{"formula": "diffusion of the pair of substitutional Cl and a vacancy on Al sites along the Σ3 (112)[1-10] symmetric tilt grain boundary in CsCl-type IrAl", "xc": "DFT (PBEsol)", "remark": "not checked against measurements", "segregation energy of the defect from the IrAl lattice interior (negative = trapped at the boundary) [eV]": -0.29}